Relaxed structures from a DFT study of Si on Se's site in free-standing monolayer GaSe

They can include metastable forms and reference structures, such as a clean host or a free molecule. Learned potentials proposed many of the starting structures, and made any amorphous part.

A slab (Ga72Se71Si, charge +2), relaxed in r2SCAN+rVV10:
144
Lattice="22.5035 0 0 -11.2517 19.4886 0 0 0 21" pbc="T T F"
Se 0.17 2.307 7.65
Se 3.943 2.163 7.797
Se 1.899 5.57 7.95
Se -9.223 18.297 8.018
Se -5.531 18.367 8.031
Se 7.602 2.17 8.084
Se 9.422 5.424 8.144
Se 5.672 5.456 8.065
Se 3.777 8.733 8.118
Se 7.522 8.687 8.143
Se -7.474 15.109 8.108
Se -3.716 15.133 8.146
Se 11.225 15.12 8.145
Se -1.807 18.398 8.144
Se 11.326 2.168 8.188
Se 13.165 5.41 8.226
Se 15.023 8.637 8.225
Se -0.008 8.675 8.176
Se 11.271 8.66 8.185
Se -5.603 11.87 8.189
Se -1.864 11.894 8.193
Se 1.888 11.936 8.179
Se 5.644 11.95 8.183
Se 9.375 11.911 8.189
Se 13.136 11.887 8.181
Se 0.034 15.162 8.189
Se 3.787 15.191 8.233
Se 7.517 15.194 8.241
Se 1.932 18.422 8.232
Se 15.095 2.178 8.321
Se 16.908 5.39 8.31
Se -3.725 8.596 8.256
Se 5.687 18.444 8.334
Ga 0.127 0.091 8.402
Se 18.854 2.186 8.422
Se -1.846 5.311 8.391
Se 9.347 18.421 8.463
Ga 2.157 3.356 8.932
Ga 3.903 0.085 9.096
Ga 7.559 0.004 9.248
Ga 5.7 3.263 9.164
Ga 3.788 6.547 9.209
Ga -1.546 3.067 9.301
Ga 9.43 3.262 9.307
Ga 0.069 6.521 9.323
Ga 7.535 6.513 9.28
Ga 9.386 9.734 9.34
Ga 1.891 9.763 9.316
Ga 5.651 9.769 9.316
Ga 11.26 12.944 9.346
Ga -7.481 12.958 9.328
Ga -3.736 12.983 9.343
Ga 13.142 16.12 9.266
Ga -5.597 16.228 9.261
Ga -1.854 16.24 9.323
Ga 11.281 0.008 9.356
Ga 13.152 3.26 9.403
Ga 11.265 6.5 9.352
Ga 15.001 6.499 9.423
Ga -5.612 9.721 9.384
Ga -1.864 9.746 9.378
Ga 13.135 9.726 9.363
Ga 0.009 12.996 9.351
Ga 3.761 13.003 9.36
Ga 7.51 12.99 9.37
Ga 9.422 16.115 9.442
Ga 1.888 16.248 9.383
Ga 5.638 16.242 9.441
Ga 15.007 0.007 9.458
Ga 16.911 3.286 9.536
Ga 18.752 6.476 9.485
Ga 18.684 0.085 9.602
Si -0.351 2.358 11.339
Ga 1.89 3.319 11.342
Ga 3.766 0.075 11.517
Ga 5.58 3.253 11.605
Ga 3.749 6.503 11.646
Ga 7.478 0.013 11.681
Ga 9.345 3.259 11.738
Ga 7.498 6.496 11.711
Ga 5.626 9.733 11.749
Ga 13.09 16.162 11.692
Ga -5.641 16.257 11.691
Ga 11.214 0.007 11.789
Ga 13.064 3.263 11.833
Ga 0.037 6.517 11.756
Ga 11.226 6.501 11.786
Ga 1.878 9.748 11.75
Ga 9.367 9.726 11.773
Ga 13.113 9.741 11.796
Ga -1.878 9.758 11.809
Ga 16.857 9.768 11.817
Ga -3.758 13.006 11.775
Ga -0.009 12.996 11.784
Ga 3.739 12.979 11.793
Ga 7.488 12.96 11.806
Ga 11.246 12.955 11.784
Ga 14.992 12.999 11.763
Ga -1.892 16.25 11.756
Ga 1.851 16.238 11.815
Ga 22.275 0.046 11.871
Ga 14.953 6.521 11.857
Ga 18.661 6.546 11.91
Ga 9.357 16.13 11.868
Ga 5.597 16.212 11.871
Ga 3.69 19.482 11.888
Ga 18.645 0.006 12.031
Ga 16.777 3.301 11.97
Se -9.462 18.491 12.579
Se 3.605 2.192 12.685
Ga 20.472 3.242 12.672
Se 7.416 2.176 12.828
Se 1.89 5.311 12.765
Se 5.591 5.386 12.805
Se -5.718 18.455 12.79
Se 9.336 5.411 12.915
Se 3.743 8.622 12.88
Se 7.484 8.638 12.913
Se 0.015 8.655 12.942
Se -5.642 11.948 12.948
Se 1.863 11.893 12.941
Se 5.611 11.88 12.948
Se 9.374 11.891 12.95
Se 13.129 11.917 12.944
Se -7.521 15.206 12.884
Se -3.792 15.193 12.902
Se -0.036 15.16 12.948
Se -1.943 18.42 12.906
Se 11.18 2.168 12.955
Se 14.909 2.167 13.05
Se 13.078 5.426 12.994
Se -3.765 8.718 13.012
Se 11.235 8.663 12.952
Se 14.983 8.692 12.99
Se -1.887 11.927 12.954
Se 3.716 15.13 12.99
Se 7.48 15.115 13.025
Se 11.282 15.134 12.97
Se 1.806 18.397 12.999
Se 9.329 18.352 13.038
Se 16.817 5.463 13.098
Se -1.885 5.562 13.098
Se 5.538 18.359 13.094
Se 18.513 2.118 13.35

A slab (Ga72Se71Si, charge +2), relaxed in r2SCAN+rVV10:
144
Lattice="22.5035 0 0 -11.2517 19.4886 0 0 0 21" pbc="T T F"
Se 3.822 2.15 8.019
Se 1.921 5.503 8.005
Se 9.321 18.321 8.004
Se -9.328 18.351 8.019
Se 7.541 2.162 8.106
Se 11.26 2.162 8.128
Se 14.992 2.162 8.137
Se 5.643 5.421 8.144
Se 9.386 5.415 8.118
Se 13.121 5.414 8.135
Se 16.859 5.424 8.134
Se -3.753 8.671 8.137
Se 3.772 8.702 8.122
Se 7.509 8.666 8.121
Se 11.253 8.66 8.125
Se 14.999 8.665 8.135
Se -5.619 11.903 8.128
Se -1.871 11.904 8.139
Se 1.876 11.918 8.133
Se 5.624 11.91 8.126
Se 9.376 11.899 8.12
Se 13.13 11.9 8.118
Se -7.478 15.124 8.105
Se 7.476 15.117 8.121
Se 11.254 15.138 8.143
Se -3.742 15.153 8.122
Se 0.002 15.156 8.133
Se 3.743 15.152 8.132
Se -5.63 18.408 8.142
Se -1.867 18.4 8.122
Se 1.882 18.404 8.139
Se 18.655 2.09 8.204
Se -1.86 5.535 8.205
Se 0.008 8.667 8.165
Se 5.625 18.395 8.164
Ga 20.562 3.285 8.727
Se 0.078 2.12 9.117
Ga 3.737 0.007 9.271
Ga 7.519 0 9.284
Ga 5.688 3.23 9.27
Ga 9.395 3.258 9.29
Ga 13.102 3.255 9.303
Ga 16.755 3.311 9.34
Ga 0.15 6.539 9.339
Ga 7.532 6.512 9.291
Ga 11.241 6.505 9.295
Ga 14.957 6.522 9.306
Ga 3.794 6.564 9.28
Ga 18.637 6.569 9.341
Ga 9.381 9.741 9.292
Ga 13.113 9.748 9.295
Ga -1.878 9.761 9.317
Ga 1.905 9.775 9.306
Ga 5.655 9.761 9.298
Ga 16.859 9.761 9.303
Ga -3.749 12.996 9.296
Ga 0.003 12.998 9.302
Ga 3.756 12.989 9.301
Ga 7.501 12.958 9.297
Ga 11.253 12.957 9.29
Ga 15.003 12.971 9.29
Ga -9.33 16.194 9.269
Ga -5.618 16.224 9.284
Ga -1.873 16.238 9.293
Ga 1.871 16.234 9.302
Ga 5.613 16.199 9.305
Ga 9.339 16.168 9.279
Ga 11.242 18.897 9.349
Ga 7.539 19.337 9.338
Ga -0.003 19.485 9.296
Ga 3.734 19.482 9.316
Ga 2.381 3.551 9.35
Si 0.044 2.139 11.534
Ga 3.727 0.013 11.717
Ga 7.512 0.005 11.714
Ga 5.652 3.231 11.716
Ga 9.381 3.257 11.723
Ga 13.093 3.255 11.738
Ga 3.771 6.538 11.732
Ga 7.522 6.51 11.72
Ga 11.234 6.506 11.729
Ga 14.952 6.525 11.743
Ga 9.378 9.743 11.727
Ga -1.882 9.765 11.745
Ga 1.902 9.77 11.739
Ga 5.65 9.757 11.73
Ga 13.109 9.753 11.728
Ga 16.854 9.769 11.738
Ga -3.753 13.001 11.73
Ga 0.002 13 11.735
Ga 3.755 12.989 11.735
Ga 7.502 12.964 11.729
Ga 11.25 12.966 11.719
Ga 14.996 12.983 11.722
Ga -9.349 16.226 11.715
Ga -5.625 16.228 11.714
Ga -1.877 16.241 11.726
Ga 1.869 16.234 11.734
Ga 5.616 16.204 11.738
Ga 9.35 16.201 11.73
Ga -0.009 19.486 11.73
Ga 3.728 19.483 11.744
Ga 16.76 3.302 11.77
Ga 2.085 3.401 11.758
Ga 0.092 6.521 11.772
Ga 18.647 6.57 11.77
Ga 11.224 19.229 11.757
Ga 7.525 19.396 11.771
Ga 20.569 3.282 12.156
Se 11.257 15.153 12.85
Se -5.64 18.413 12.845
Se 18.654 2.132 12.894
Se 3.794 2.156 12.935
Se 7.516 2.165 12.885
Se 11.24 2.163 12.896
Se 14.961 2.161 12.925
Se 5.632 5.41 12.851
Se 9.374 5.414 12.895
Se 13.106 5.417 12.9
Se 16.835 5.438 12.94
Se -1.896 5.515 12.895
Se -3.768 8.698 12.925
Se 0.008 8.679 12.895
Se 3.772 8.685 12.898
Se 7.508 8.661 12.896
Se 11.248 8.663 12.895
Se 14.988 8.677 12.9
Se -5.63 11.92 12.896
Se -1.877 11.919 12.9
Se 1.876 11.919 12.903
Se 5.627 11.908 12.901
Se 9.379 11.903 12.896
Se 13.125 11.911 12.895
Se -7.494 15.144 12.885
Se 7.49 15.127 12.897
Se -3.753 15.164 12.89
Se -0.005 15.16 12.897
Se 3.742 15.152 12.903
Se -9.347 18.372 12.935
Se -1.882 18.404 12.89
Se 1.866 18.402 12.9
Se 5.614 18.39 12.893
Se 1.923 5.474 12.996
Se 9.347 18.333 12.995

A slab (Ga72Se71Si, charge +2), relaxed in r2SCAN+rVV10:
144
Lattice="22.5035 0 0 -11.2517 19.4886 0 0 0 21" pbc="T T F"
Se 3.859 2.155 8.001
Se 1.915 5.536 8.005
Se -9.308 18.322 7.999
Se 9.294 18.316 8.002
Se 7.561 2.169 8.129
Se 3.772 8.719 8.15
Se -7.47 15.111 8.127
Se 7.467 15.118 8.148
Se -5.615 18.404 8.147
Se 11.279 2.17 8.179
Se 15.013 2.166 8.191
Se 5.65 5.434 8.162
Se 9.398 5.421 8.158
Se 13.139 5.414 8.193
Se 16.882 5.416 8.226
Se -3.741 8.66 8.191
Se 0.001 8.679 8.197
Se 7.514 8.673 8.154
Se 11.263 8.66 8.172
Se 15.012 8.658 8.193
Se -5.612 11.891 8.179
Se -1.872 11.906 8.186
Se 1.873 11.925 8.172
Se 5.624 11.916 8.158
Se 9.377 11.9 8.154
Se 13.136 11.895 8.158
Se 11.251 15.134 8.16
Se -3.738 15.152 8.156
Se 0.002 15.162 8.172
Se 3.74 15.159 8.171
Se -1.86 18.405 8.156
Se 1.884 18.412 8.186
Se 5.616 18.403 8.196
Se 18.736 2.128 8.349
Se -1.848 5.454 8.349
Se 0.164 2.075 8.943
Ga 3.742 0.008 9.247
Ga 20.607 3.265 9.223
Ga 7.521 0.006 9.304
Ga 11.251 0.002 9.339
Ga 5.701 3.239 9.277
Ga 9.405 3.263 9.328
Ga 2.379 3.549 9.287
Ga 7.536 6.518 9.319
Ga 11.253 6.506 9.342
Ga 3.791 6.573 9.291
Ga 9.386 9.744 9.329
Ga 13.124 9.746 9.342
Ga 1.899 9.78 9.339
Ga 5.656 9.768 9.329
Ga -3.749 13 9.339
Ga 0.002 13.005 9.343
Ga 3.756 12.995 9.336
Ga 7.501 12.962 9.329
Ga 11.254 12.959 9.318
Ga 15.008 12.968 9.327
Ga -9.327 16.186 9.277
Ga -5.618 16.227 9.304
Ga -1.873 16.244 9.329
Ga 1.87 16.24 9.343
Ga 5.612 16.209 9.338
Ga 9.335 16.174 9.29
Ga 11.247 18.906 9.285
Ga 14.989 -0.001 9.366
Ga 13.124 3.256 9.36
Ga 16.787 3.285 9.411
Ga 14.976 6.517 9.371
Ga 0.141 6.552 9.368
Ga 18.68 6.564 9.412
Ga -5.63 9.751 9.36
Ga -1.877 9.764 9.367
Ga 7.528 19.345 9.366
Si 0.024 2.157 11.338
Ga 3.709 0.027 11.691
Ga 7.498 0.015 11.735
Ga 5.633 3.244 11.721
Ga 2.062 3.455 11.695
Ga 7.523 6.515 11.749
Ga 3.771 6.551 11.742
Ga 11.25 12.972 11.748
Ga -9.366 16.243 11.721
Ga -5.636 16.243 11.735
Ga 9.345 16.203 11.741
Ga 11.17 19.23 11.693
Ga 11.235 0.003 11.772
Ga 14.978 0.001 11.797
Ga 9.372 3.263 11.76
Ga 13.1 3.257 11.796
Ga 16.758 3.292 11.841
Ga 0.088 6.542 11.798
Ga 11.24 6.508 11.776
Ga 14.959 6.526 11.807
Ga 18.66 6.585 11.841
Ga 9.38 9.748 11.764
Ga -5.643 9.771 11.796
Ga -1.884 9.773 11.798
Ga 1.896 9.776 11.773
Ga 5.65 9.764 11.761
Ga 13.115 9.757 11.776
Ga -3.758 13.013 11.772
Ga -0.002 13.01 11.775
Ga 3.755 12.995 11.77
Ga 7.501 12.971 11.76
Ga 14.991 12.997 11.76
Ga 1.865 16.241 11.775
Ga 5.614 16.214 11.772
Ga -1.885 16.251 11.761
Ga 7.51 19.396 11.796
Ga 20.478 3.339 11.916
Se 18.711 2.136 12.91
Se 3.734 2.172 12.903
Se 7.488 2.173 12.907
Se 11.229 2.168 12.938
Se 5.624 5.415 12.867
Se 9.369 5.419 12.933
Se -1.867 5.471 12.912
Se 0.009 8.687 12.943
Se 3.77 8.688 12.925
Se 7.506 8.666 12.928
Se 11.248 8.669 12.937
Se -5.635 11.936 12.938
Se -1.88 11.933 12.944
Se 1.875 11.925 12.938
Se 5.628 11.914 12.935
Se 9.38 11.912 12.928
Se 13.123 11.922 12.932
Se 7.493 15.136 12.924
Se -7.511 15.173 12.908
Se -3.768 15.182 12.922
Se -0.013 15.171 12.936
Se 3.742 15.158 12.938
Se 11.254 15.166 12.868
Se -9.388 18.424 12.904
Se -5.671 18.436 12.851
Se -1.901 18.417 12.922
Se 1.857 18.406 12.944
Se 5.613 18.393 12.942
Se 14.959 2.155 13
Se 13.107 5.42 12.958
Se 16.846 5.436 13
Se 1.923 5.471 13.001
Se -3.759 8.711 13
Se 14.991 8.684 12.958
Se 9.355 18.342 13.001

A slab (Ga72Se71Si, charge +2, net moment 2 μB), relaxed in r2SCAN+rVV10:
144
Lattice="22.5035 0 0 -11.2517 19.4886 0 0 0 21" pbc="T T F"
Se 0 2.161 8.134
Se 7.519 2.157 8.122
Se 11.251 2.16 8.113
Se 14.983 2.157 8.122
Se 9.383 5.412 8.112
Se 13.119 5.412 8.112
Se -3.754 8.68 8.121
Se -0.002 8.677 8.119
Se 3.751 8.681 8.121
Se 7.503 8.667 8.109
Se 11.251 8.66 8.106
Se 14.999 8.667 8.11
Se -5.622 11.909 8.111
Se -1.875 11.915 8.121
Se 1.873 11.915 8.121
Se 5.62 11.91 8.11
Se 9.37 11.901 8.112
Se 13.131 11.9 8.112
Se -7.485 15.143 8.122
Se 7.483 15.144 8.121
Se -3.745 15.155 8.12
Se -0.001 15.157 8.116
Se 3.743 15.155 8.119
Se -5.613 18.398 8.116
Se -1.872 18.401 8.12
Se 1.87 18.401 8.121
Se 5.611 18.398 8.117
Se 3.766 2.158 8.179
Se 18.737 2.158 8.183
Se -1.878 5.429 8.182
Se 1.876 5.431 8.18
Se 5.638 5.42 8.158
Se 16.864 5.42 8.157
Se 11.25 15.142 8.159
Se -9.362 18.394 8.169
Se 9.36 18.394 8.168
Ga 11.251 -0.002 9.285
Ga 5.676 3.25 9.284
Ga 1.884 3.253 9.262
Ga 9.394 3.253 9.28
Ga 13.108 3.253 9.28
Ga 16.826 3.251 9.285
Ga 20.621 3.251 9.265
Ga -0.001 6.55 9.303
Ga 3.777 6.538 9.284
Ga 7.537 6.517 9.279
Ga 11.251 6.503 9.277
Ga 14.965 6.517 9.279
Ga 18.724 6.538 9.285
Ga 9.382 9.737 9.276
Ga 13.12 9.736 9.277
Ga -1.878 9.764 9.288
Ga 1.875 9.764 9.287
Ga 5.639 9.756 9.28
Ga 16.862 9.755 9.28
Ga 11.25 12.948 9.276
Ga -3.751 12.992 9.285
Ga -0.001 13 9.286
Ga 3.749 12.992 9.284
Ga 7.494 12.972 9.278
Ga 15.007 12.971 9.279
Ga -9.352 16.198 9.279
Ga -5.608 16.229 9.286
Ga -1.869 16.236 9.286
Ga 1.867 16.236 9.285
Ga 5.606 16.229 9.285
Ga 9.35 16.198 9.279
Ga -7.458 19.46 9.299
Ga -3.734 19.478 9.287
Ga 3.732 19.479 9.287
Ga 7.456 19.459 9.3
Ga 11.251 19.468 9.262
Ga 11.25 -0.002 11.718
Ga 5.705 3.255 11.719
Ga 9.401 3.255 11.714
Ga 13.099 3.255 11.714
Ga 16.795 3.256 11.721
Ga -0.001 6.541 11.727
Ga 7.545 6.522 11.713
Ga 11.251 6.505 11.71
Ga 14.956 6.522 11.713
Ga 3.796 6.563 11.72
Ga 18.704 6.564 11.721
Ga 9.383 9.736 11.709
Ga 13.118 9.736 11.71
Ga -1.88 9.765 11.723
Ga 1.876 9.765 11.722
Ga 5.645 9.763 11.713
Ga 16.856 9.762 11.714
Ga 11.25 12.939 11.711
Ga -3.751 12.992 11.718
Ga -0.001 13.001 11.718
Ga 3.749 12.992 11.717
Ga 7.492 12.964 11.712
Ga 15.009 12.964 11.713
Ga -5.609 16.229 11.72
Ga -1.869 16.236 11.718
Ga 1.867 16.236 11.718
Ga 5.607 16.228 11.72
Ga 9.339 16.17 11.716
Ga 13.162 16.171 11.716
Ga -7.466 19.466 11.722
Ga -3.733 19.479 11.721
Ga 3.73 19.48 11.722
Ga 7.464 19.465 11.724
Ga 1.987 3.317 11.763
Ga 20.512 3.317 11.767
Ga 11.249 19.353 11.757
Si -0.002 2.163 12.243
Se 3.806 2.168 12.849
Se 5.649 5.427 12.84
Se 16.852 5.427 12.842
Se 11.25 15.131 12.831
Se 7.536 2.159 12.884
Se 11.25 2.162 12.886
Se 14.964 2.16 12.885
Se 18.694 2.167 12.85
Se 9.387 5.415 12.88
Se 13.114 5.415 12.881
Se -1.909 5.464 12.853
Se 1.907 5.463 12.852
Se -3.766 8.696 12.886
Se -0.001 8.68 12.894
Se 3.764 8.696 12.884
Se 7.508 8.67 12.881
Se 11.251 8.661 12.881
Se 14.993 8.67 12.882
Se -5.625 11.91 12.887
Se -1.875 11.918 12.884
Se 1.873 11.918 12.884
Se 5.623 11.91 12.886
Se 9.371 11.897 12.877
Se 13.13 11.897 12.877
Se -7.48 15.129 12.879
Se 7.477 15.128 12.88
Se -3.744 15.155 12.884
Se -0.001 15.158 12.887
Se 3.742 15.154 12.884
Se -9.352 18.354 12.851
Se -5.614 18.398 12.892
Se -1.871 18.4 12.884
Se 1.868 18.4 12.884
Se 5.61 18.397 12.892
Se 9.35 18.353 12.853

A slab (Ga72Se71Si), relaxed in r2SCAN+rVV10:
144
Lattice="22.5035 0 0 -11.2517 19.4886 0 0 0 21" pbc="T T F"
Se 3.793 2.144 8.034
Se 18.711 2.144 8.035
Se -1.877 5.46 8.035
Se 1.878 5.461 8.034
Se -9.337 18.381 8.035
Se 9.338 18.38 8.034
Se 7.52 2.163 8.094
Se 11.251 2.162 8.089
Se 14.982 2.164 8.093
Se 5.618 5.409 8.129
Se 9.377 5.414 8.086
Se 13.127 5.413 8.086
Se 16.887 5.408 8.128
Se 0 8.645 8.141
Se -3.759 8.68 8.092
Se 3.758 8.68 8.092
Se 7.502 8.662 8.086
Se 11.252 8.662 8.086
Se 15.002 8.662 8.086
Se -5.623 11.912 8.089
Se -1.873 11.911 8.095
Se 1.873 11.911 8.094
Se 5.623 11.911 8.088
Se 9.376 11.909 8.085
Se 13.127 11.909 8.086
Se -7.489 15.142 8.092
Se 7.489 15.142 8.092
Se -3.748 15.16 8.095
Se 0 15.158 8.096
Se 3.748 15.16 8.094
Se 11.252 15.167 8.128
Se -5.64 18.415 8.142
Se -1.875 18.403 8.095
Se 1.875 18.403 8.094
Se 5.64 18.415 8.141
Se 0.001 2.166 9.233
Ga 11.252 6.497 9.246
Ga 9.378 9.744 9.246
Ga 13.126 9.744 9.246
Ga 3.719 0.019 9.284
Ga 7.512 0.003 9.265
Ga 11.252 -0.001 9.255
Ga 14.992 0.003 9.264
Ga 18.785 0.018 9.282
Ga 5.645 3.22 9.261
Ga 16.859 3.22 9.26
Ga 9.387 3.252 9.254
Ga 13.116 3.252 9.253
Ga -3.735 6.527 9.26
Ga 0 6.46 9.282
Ga 3.737 6.527 9.259
Ga 7.51 6.501 9.253
Ga 14.995 6.501 9.253
Ga -1.883 9.752 9.264
Ga 1.883 9.752 9.264
Ga 5.635 9.752 9.253
Ga 16.869 9.752 9.253
Ga -3.749 12.993 9.254
Ga 0 12.994 9.257
Ga 3.75 12.993 9.254
Ga 7.499 12.981 9.252
Ga 11.252 12.983 9.253
Ga 15.005 12.981 9.253
Ga -9.342 16.239 9.259
Ga -5.623 16.23 9.264
Ga -1.874 16.24 9.257
Ga 1.874 16.24 9.257
Ga 5.623 16.23 9.264
Ga 9.343 16.238 9.258
Ga 2.248 3.463 9.387
Ga 20.255 3.463 9.39
Ga 11.251 19.059 9.389
Ga 3.72 0.019 11.734
Ga 7.515 0.004 11.693
Ga 11.252 -0.001 11.688
Ga 14.989 0.005 11.692
Ga 18.785 0.017 11.732
Si -0.003 2.165 11.665
Ga 5.639 3.224 11.704
Ga 16.864 3.222 11.703
Ga 9.389 3.252 11.684
Ga 13.115 3.252 11.683
Ga -3.735 6.521 11.703
Ga 0 6.461 11.732
Ga 3.736 6.52 11.703
Ga 7.511 6.502 11.681
Ga 11.252 6.498 11.679
Ga 14.994 6.502 11.681
Ga 9.378 9.744 11.679
Ga 13.126 9.744 11.678
Ga -1.886 9.754 11.692
Ga 1.886 9.754 11.692
Ga 5.635 9.753 11.683
Ga 16.868 9.754 11.683
Ga -3.75 12.993 11.688
Ga 0 12.994 11.688
Ga 3.75 12.993 11.687
Ga 7.498 12.98 11.682
Ga 11.252 12.982 11.681
Ga 15.006 12.98 11.683
Ga -9.348 16.241 11.702
Ga -5.623 16.227 11.692
Ga -1.873 16.24 11.689
Ga 1.874 16.24 11.688
Ga 5.623 16.227 11.692
Ga 9.348 16.242 11.702
Ga 2.057 3.355 11.807
Ga 20.44 3.356 11.81
Ga 11.251 19.273 11.81
Se 11.252 2.165 12.847
Se 5.629 5.416 12.821
Se 9.381 5.417 12.844
Se 13.123 5.417 12.844
Se 16.876 5.415 12.821
Se 0 8.667 12.829
Se 7.506 8.664 12.844
Se 11.252 8.662 12.837
Se 14.998 8.664 12.844
Se -5.625 11.91 12.847
Se 5.626 11.91 12.847
Se 9.377 11.905 12.843
Se 13.127 11.905 12.843
Se 0 15.158 12.848
Se 11.252 15.156 12.821
Se -5.621 18.404 12.829
Se 5.622 18.404 12.829
Se 7.533 2.167 12.855
Se 14.97 2.167 12.855
Se -3.768 8.689 12.854
Se 3.768 8.689 12.854
Se -1.874 11.917 12.852
Se 1.875 11.917 12.851
Se -7.486 15.129 12.855
Se 7.487 15.129 12.854
Se -3.744 15.156 12.852
Se 3.745 15.155 12.852
Se -1.87 18.402 12.853
Se 1.87 18.402 12.852
Se 3.833 2.149 12.966
Se 18.667 2.146 12.966
Se -1.902 5.497 12.966
Se 1.902 5.495 12.964
Se -9.319 18.342 12.965
Se 9.318 18.341 12.965

A slab (Ga72Se71Si), relaxed in r2SCAN+rVV10:
144
Lattice="22.5035 0 0 -11.2517 19.4886 0 0 0 21" pbc="T T F"
Se 3.759 2.163 8.127
Se 7.505 2.165 8.111
Se 11.252 2.164 8.106
Se 14.999 2.165 8.11
Se 18.749 2.164 8.133
Se -1.876 5.418 8.132
Se 1.877 5.421 8.127
Se 5.626 5.413 8.116
Se 9.378 5.414 8.109
Se 13.126 5.414 8.109
Se 16.878 5.413 8.115
Se -3.752 8.664 8.109
Se 0 8.657 8.122
Se 3.753 8.665 8.107
Se 7.503 8.662 8.108
Se 11.252 8.662 8.107
Se 15.001 8.662 8.108
Se -5.625 11.911 8.105
Se -1.875 11.909 8.109
Se 1.875 11.91 8.109
Se 5.625 11.911 8.103
Se 9.377 11.909 8.108
Se 13.127 11.909 8.109
Se -7.499 15.155 8.11
Se -3.751 15.159 8.111
Se 0 15.158 8.107
Se 3.751 15.159 8.109
Se 7.5 15.156 8.11
Se 11.252 15.159 8.117
Se -9.372 18.403 8.136
Se -5.63 18.408 8.127
Se -1.876 18.406 8.111
Se 1.876 18.406 8.11
Se 5.631 18.409 8.124
Se 9.373 18.403 8.133
Se 0.001 2.166 8.218
Ga 3.75 0.003 9.293
Ga 7.504 0.002 9.275
Ga 11.252 0 9.269
Ga 15 0.002 9.273
Ga 18.754 0 9.292
Ga 5.636 3.248 9.28
Ga 9.38 3.249 9.269
Ga 13.123 3.249 9.267
Ga 16.868 3.249 9.279
Ga 1.916 3.271 9.319
Ga 20.596 3.268 9.327
Ga -3.757 6.504 9.278
Ga 0.001 6.495 9.289
Ga 3.757 6.506 9.277
Ga 7.504 6.497 9.27
Ga 11.252 6.497 9.269
Ga 15.001 6.497 9.27
Ga -5.628 9.747 9.267
Ga -1.878 9.745 9.272
Ga 1.879 9.746 9.271
Ga 5.628 9.748 9.265
Ga 9.378 9.744 9.269
Ga 13.126 9.744 9.269
Ga -7.5 12.989 9.268
Ga -3.751 12.992 9.268
Ga 0 12.993 9.268
Ga 3.751 12.992 9.267
Ga 7.5 12.989 9.266
Ga 11.252 12.991 9.271
Ga -9.372 16.23 9.28
Ga -5.627 16.237 9.275
Ga -1.875 16.24 9.27
Ga 1.875 16.24 9.268
Ga 5.627 16.238 9.273
Ga 9.373 16.231 9.28
Ga 11.251 19.45 9.329
Ga 3.753 0.002 11.725
Ga 7.509 0.002 11.706
Ga 11.252 0 11.701
Ga 14.995 0.002 11.705
Ga 18.752 -0.002 11.724
Ga 13.115 3.25 11.699
Ga 5.66 3.251 11.71
Ga 9.387 3.25 11.7
Ga 16.841 3.251 11.709
Ga 0.001 6.497 11.722
Ga 3.771 6.526 11.707
Ga 7.508 6.5 11.702
Ga 11.252 6.499 11.701
Ga 14.995 6.5 11.702
Ga 18.731 6.526 11.708
Ga -1.88 9.749 11.704
Ga 1.881 9.75 11.703
Ga 9.379 9.743 11.7
Ga 13.125 9.743 11.7
Ga -5.633 9.753 11.698
Ga 5.633 9.753 11.697
Ga -7.497 12.982 11.699
Ga -3.751 12.992 11.7
Ga 0 12.995 11.699
Ga 3.751 12.992 11.699
Ga 7.497 12.981 11.698
Ga 11.251 12.985 11.703
Ga -5.625 16.233 11.706
Ga -1.873 16.24 11.701
Ga 1.873 16.239 11.699
Ga 5.624 16.233 11.704
Ga 9.361 16.207 11.71
Ga 13.142 16.206 11.71
Ga 1.962 3.297 11.787
Ga 20.54 3.298 11.8
Ga 11.252 19.388 11.8
Si -0.001 2.166 12.363
Se 3.819 2.166 12.897
Se 7.528 2.165 12.87
Se 11.251 2.164 12.863
Se 14.974 2.165 12.868
Se 18.68 2.163 12.895
Se 5.637 5.421 12.865
Se 9.381 5.415 12.862
Se 13.123 5.415 12.861
Se 16.866 5.42 12.865
Se -1.91 5.477 12.894
Se 1.91 5.474 12.891
Se -3.764 8.686 12.868
Se 0.001 8.673 12.862
Se 3.764 8.686 12.867
Se 7.504 8.665 12.86
Se 11.252 8.662 12.862
Se 15 8.665 12.86
Se -5.625 11.91 12.863
Se -1.874 11.914 12.861
Se 1.875 11.914 12.86
Se 5.624 11.91 12.861
Se 9.375 11.905 12.861
Se 13.128 11.905 12.861
Se -7.487 15.133 12.871
Se 7.486 15.133 12.868
Se 11.251 15.144 12.867
Se -3.746 15.156 12.862
Se 0 15.157 12.861
Se 3.746 15.156 12.861
Se -9.339 18.344 12.895
Se 9.339 18.344 12.897
Se -5.616 18.4 12.865
Se -1.871 18.403 12.863
Se 1.872 18.402 12.862
Se 5.616 18.4 12.865
